Calculated properties

| formula | symmetry | system | functional | net spin on all the Ga atoms [electrons] | net spin on all the In atoms [electrons] | net spin on all the O atoms [electrons] | net spin on all the W atoms [electrons] | net spin on all the Zn atoms [electrons] |
|---|---|---|---|---|---|---|---|---|
| ZnGaInO4 | No. 10 | W-for-In substitution adjacent to a Ga monovacancy (W_In–V_Ga), Ga and Zn ordered in rows, charge +2, spin 1, on the In site with 6 O at a mean 2.19 Å, about C1 symmetry | DFT-HSE06 | -0.01 | 0.00 | 1.98 | 0.00 | 0.04 |